DFT results

Compound; Space group; System; Method; Remark; Surface energy [J/m^2]
RuAl2; Fddd; (001) surface, 11.0 Å film; HSE12s; doubtful: it includes the strain energy of another functional's geometry; 2.23